r2SCAN+U gives rhombohedral Ni5 O8 [R-3m, #166] a theoretical bandgap of 0.9 eV.

r²SCAN gives hexagonal Al4 N4 O1 Zn1 [P6<sub>3</sub>mc, #186] a theoretical bandgap of 3.6 eV.

HSE06 predicts that monoclinic Rb1 Sc5 Te8 [C2/m, #12] has a theoretical bandgap of 1.0 eV.

HSEsol predicts that rhombohedral As1 Cu1 S2 Sc2 [R3m, #160] has a theoretical bandgap of 0.6 eV.